With PBEsol, we obtain for tetragonal V5Se4 in No. 87 (ε_biax = +1.5% in the (001) plane) an energy relative to the unstrained cell of 5.263 meV/atom and a mean in-plane stress, positive in tension of 3.744 GPa.